* beta-Ga2O3 (space group C2/m), F on O's site next to Fe on Ga's site, charge 0, spin 2, on the O site with 3 Ga at a mean 1.91 Å and the Ga site with 6 O at a mean 2.00 Å, about C1 symmetry, nucleus: F with 2 Ga at 1.90 to 2.13 Å and 1 Fe at 2.26 Å, part of the defect, 2.26 Å from the atom with the most spin: PBEsol on HSE06 geometries (remark: in a test radical the isotropic part was over 25% off the all-electron value) isotropic ¹⁹F hyperfine coupling a 67.8 MHz, axial ¹⁹F hyperfine coupling b (A∥ = a + 2b) 14.3 MHz